Simulation summary

crystal & symmetry & system & method & remark & result \\
\hline
monoclinic HfO$_{2}$($\bar{1}$11) fluorinated to 18.3 F atoms/nm² & - & intact adsorbed SiH(NMe2)3, coverage 0.76 per nm² & r2SCAN on r2SCAN+rVV10 geometries & the surface is metastable, as it has a lower form; a bond of the surface opens & adsorbate-induced vacuum level shift relative to the adsorbate-free surface -2.87 eV \\
amorphous GeSe & - & reaction Ge-Ge + HCl → Ge-Cl + H-Ge of one molecule with one Ge-Ge bond, at one 2.6 Å bond picked for a low transition state, with the attacked Ge bonded to 3 Se and 1 Ge, and the leaving Ge to 2 Se and 1 Ge at angles of 92° and 93° to the bond & PBE0-D3(BJ) on r2SCAN+rVV10 geometries & not checked against measurements; a learned potential made the glass & energy of the unreacted molecule adjacent to the bond vs. the isolated molecule and guest-free glass -0.06 eV \\
bare Rh(111) & - & surface Rh atom (bonded to 9 Rh, and to Ti of the adsorbate; level with the adsorbate-free surface's top heavy atom) beside intact adsorbed Ti(OMe)4, coverage 1.01 per nm² & r2SCAN+rVV10 & - & min. Rh-Rh bond distance 2.62 Å; maximum Rh–Rh bond length 2.84 Å; rhodium–titanium bond distance to the adsorbate 2.37 Å \\
α-cristobalite SiO2(101) with 2.4 OSiMe3 and 2.4 OH per nm² & - & C atom (in a molecule with no bond to the surface; bonded to 3 H and C; one of 6 alike) of intact adsorbed W(NtBu)2(NMe2)2, coverage 0.61 per nm² & HSE06 ΔSCF on r2SCAN+rVV10 geometries & not checked against measurements; one of several forms of this termination & core-level C 1s binding-energy shift (relative to C bonded to 3 H and C in gaseous W(NtBu)2(NMe2)2) -0.62 eV \\
amorphous InGaZnO_x (In/Ga/Zn molar ratio 4/1/1) & - & In atom (with a share of the trapped electrons; neighbours O at 2.09, 2.13 and 2.16 Å; nearest metal In at 2.85 Å; 2.69 Å from the defect) at interstitial H (charge -1; as a hydroxyl; nearest metals Ga at 2.4 Å, In at 2.7 Å, In at 2.7 Å, In at 2.9 Å and In at 3.1 Å) & r2SCAN & such values missed their lab check, which had only other elements; a learned potential made the glass; metals trap two of the electrons, and in HSE06 such forms are almost never as stable as charge +1; includes a lasting rearrangement of the glass & ¹¹⁵In quadrupole coupling C_Q (eQV_zz/h) -316 MHz; electric field gradient asymmetry parameter 0.57 \\
amorphous Cu$_{50}$Zr$_{50}$ with one added Sn atom & - & relaxed from the largest voids, mean over sites & PBEsol on r2SCAN geometries & the same calculation in r2SCAN missed its lab check; a learned potential made the glass; other atoms move most in some hops; single hops understate the barrier to diffusion & migration barrier of the lowest-energy single hop, relative to its starting site 1.12 eV \\
CoSi & P213 & B20 structure, in tension along [110], other stresses relaxed & r2SCAN & - & [001] lateral strain at a longitudinal tensile strain of 1% -0.3 %; [001] lateral strain at a longitudinal tensile strain of 2.5% -0.7 %; [001] lateral strain at a longitudinal tensile strain of 5% -1.3 %; [001] lateral strain at a longitudinal tensile strain of 7.5% -1.9 %; [001] lateral strain at a longitudinal tensile strain of 10% -2.5 %; [001] lateral strain at a longitudinal tensile strain of 12.5% -3.0 % \\
ferroelectric LiTaO3 & R3c & interstitial As, with the pure elements as reservoirs & HSE06 & a lower state may be missing; an unsure finite-size correction; the guest may have taken a host atom's site; not checked against measurements & formation energy with the Fermi level at midgap 0.76 eV \\
amorphous InGaZnO_x (In/Ga/Zn molar ratio 1/4/1) & - & O atom (bonded to 1 In and 3 Ga; 2.94 Å from the defect) at an O vacancy (charge 0; the missing O was bonded to 1 In and 2 Ga; nearest metals Ga at 1.8 Å, In at 1.8 Å, Ga at 2.6 Å, Ga at 3.3 Å and Ga at 3.3 Å) & HSE06 on r2SCAN geometries & such values missed their lab check; a learned potential made the glass & ¹⁷O quadrupole coupling constant (C_Q) 3.46 MHz \\
Ge & Fd$\bar{3}$m & He on an interstitial site at the Shockley partial with a 90° angle between Burgers vector and dislocation line, Burgers vector 1/6⟨112⟩, line along ⟨110⟩, glide plane (111), core structure: glide set, with the double-period reconstruction, one defect per 16.1 Å of line & r2SCAN & this method missed its lab check in Si & binding energy to the dislocation (positive = attractive) at a Fermi level 0.02 eV above the VBM 0.45 eV; binding energy to the dislocation (positive = attractive) at a Fermi level 0.24 eV above the VBM 0.45 eV \\
monoclinic ZrO$_{2}$ & P2$_{1}$/c & As-for-O substitution (As$_\text{O}$), on the O site with 3 Zr neighbours at a mean 2.09 Å, net spin 0 μB at charge +7 and 1 μB at charge +6 & DD-r2SCAN & it has rearranged away from the named sites; one charge is never the lowest (negative U); an unsure charge correction; such values missed their lab check & Franck–Condon relaxation energy in charge state +7 after a vertical transition from charge state +6 2.32 eV; Franck–Condon relaxation energy in charge state +6 after a vertical transition from charge state +7 2.16 eV \\
Ga vacancy near the interface of a HfO$_{2}$ layer on a GaN(0001) substrate & - & 1.6 Å into the GaN from interface 2, the N face, (000-1), of GaN against HfO2, at a site bonded to 4 N & HSE06 & one site in one model; this method missed its lab check & A$_{iso}$(14N) of the atom with the highest spin population, q = 0 22.7 MHz \\
AlN:Be,Sn (25 and 25 cat%, respectively), layered hexagonal structure with the layers fixed flat & - & stress-free, one quasi-random Al24Be12Sn12N48 cell & r2SCAN & the same calculation in HSE06 missed its lab check & calculated energy band gap (counting any defect levels) 0.8 eV \\
clean NiAl(110) surface & - & Pt atom (in a molecule with no bond to the surface; bonded to 8 C) of intact adsorbed Pt(MeCp)Me3, coverage 1.08 per nm² & r2SCAN on r2SCAN+rVV10 geometries & - & atoms-in-molecules (AIM) charge on Pt in the ground state 0.49 e \\
gaseous La(NEtMe)2(OH) & - & name: bis(ethylmethylamido)(hydroxo)lanthanum & PBE0-D3(BJ)//ωB97X-D3(BJ) & not checked against measurements & VIE 6.76 eV; adiabatic IE 6.29 eV; vertical electron affinity 0.31 eV; EA_ad 0.42 eV; negative-ion vertical detachment energy 0.60 eV \\
Al(C$_{2}$H$_{5}$)$_{3}$* → Al(C$_{2}$H$_{5}$)$_{2}$* + C$_{2}$H$_{5}$* on Al-terminated Al$_{3}$Ti(110) with 2.9 N(CH$_{3}$)$_{2}$ nm⁻² preadsorbed & - & 1.4 nm² cell & RPBE//rev-vdW-DF2 & any barrier to entering the layer is left out & transition-state energy relative to the gas-phase reactant 1.70 eV \\
amorphous BN (sp²-bonded) containing one interstitial Rh atom & - & charge -1, Fermi level at mid-gap, mean over cells' lowest sites & PBEsol on r2SCAN geometries & not checked against measurements; the glass is a bond-switching model; the glass settled further in some cells & solution energy with respect to elemental bulk Rh 1.49 eV; insertion energy relative to an isolated Rh atom -5.18 eV \\
Si(100)-(2×1):H (one H on each dimer atom) after adsorbing 2.5 HF per nm² & - & 1.18 nm² cell & r2SCAN+rVV10 & a rebuilt layer, which a real surface needn't reach; from a provisional projection & pre-modification mean ICOHP of intact back bonds to Si for lifted surface Si coordinated by 3 added F -5.06 eV; modified-surface mean ICOHP for the intact backbonds to Si at a lifted surface Si atom that binds 3 of the introduced F atoms -6.22 eV \\
amorphous InGaZnO_x (In/Ga/Zn molar ratio 1/3/6) & - & Zn atom (bonded to 4 O; 3.92 Å from the defect) at an O vacancy with one H 4.2 Å away (charge -1; as H on metal; the missing O was bonded to 1 Ga and 3 Zn; the metals nearest to the vacant site are Zn at 1.4 Å, Zn at 1.4 Å, Zn at 1.6 Å, Zn at 3.4 Å and Zn at 3.4 Å) & r2SCAN & such values missed their lab check; a learned potential made the glass; metals trap two of the electrons, and in HSE06 such forms are almost never as stable as charge +1 & C_Q (e²qQ/h) of ⁶⁷Zn -18.9 MHz; electric field gradient asymmetry parameter 0.54 \\
Ta_Ti-doped TiO$_{2}$ anatase (I41/amd) at 3.12% Ti-site occupancy (9.1×10^20 cm^-3) & - & periodic array of neutral dopants, at the undoped r2SCAN lattice, no spin-orbit coupling & LAK on r2SCAN geometries & not checked against measurements & M$_{rms}$·V$_{cell}$ for dopant scattering of electrons (q = 0.66 Å⁻¹, states 0.12 eV from E$_{c}$) 4 eV Å³ \\
intermetallic PtAl$_{2}$ & Fm$\bar{3}$m & P diffusing interstitially, at rest P takes a site of Pt and pushes that atom out, under 1 bar of P2, as if the solution stayed dilute and no compound formed & r2SCAN + harmonic transition-state theory & not checked against measurements; the lowest interstitial has a host atom off its site, which may take a high barrier to reach; in the undisturbed crystal it would dissolve less, bind to vacancies much more strongly and perhaps move faster; reaching this path from the most stable site may cost more; beyond the dilute limit, so only a formal value & log₁₀[Φ/(atoms m⁻¹ s⁻¹)] at 100 °C -0.2; log₁₀[Φ/(atoms m⁻¹ s⁻¹)] at 400 °C 8.0; log₁₀[Φ/(atoms m⁻¹ s⁻¹)] at 800 °C 11.9 \\
amorphous oxide of In and Zn in the atomic ratio 1:5 & - & O atom (bonded to 1 In and 3 Zn; to 2 In and 3 Zn without the defect; 2.66 Å from the defect) at an O vacancy holding one H (charge +1; as H on metal; the missing O was bonded to 4 Zn; nearest metals Zn at 1.9 Å, Zn at 1.9 Å, Zn at 2.1 Å, Zn at 2.6 Å and Zn at 3.2 Å) & LAK on r2SCAN geometries & such values missed their lab check; a learned potential made the glass & ¹⁷O quadrupole coupling constant (C_Q) 1.25 MHz \\
oxidation in water of the germanium–hydrogen bond of GeH$_{2}$(GeH$_{3}$)-H, a cluster representing germanium, by H$_{2}$SO$_{5}$ & - & 3 further explicit waters, etchant at 1 mol/L, its parts already together, one-step oxidation & LC-ωPBE-D3(BJ)/SMD//B3LYP-D4 & this method missed its lab check; the change with temperature is unreliable; B3LYP-D4 and ωB97M-V disagree, so the saddle may be misplaced; ωB97M-V's barriers for Ge and SiGe are far above those from measured etch rates & decadic logarithm of the Eyring–Polanyi rate per bond in s⁻¹ at 80 °C with the pre-formed etchant complex at 1 mol dm⁻³ -8.9; decadic logarithm of the Eyring–Polanyi rate per bond in s⁻¹ at 130 °C with the pre-formed etchant complex at 1 mol dm⁻³ -7.2 \\
AlH2(CH2CHCH2) adsorbed on Al-terminated Ni2Al3(10-11) & - & - & detailed balance with unit sticking on RPBE//rev-vdW-DF2 & the same calculation in rev-vdW-DF2 missed its lab check on binding energies & log10(k$_{des}$/s⁻¹) at 200 °C 0.8; log10(k$_{des}$/s⁻¹) at 300 °C 4.0; log10(k$_{des}$/s⁻¹) at 400 °C 6.2 \\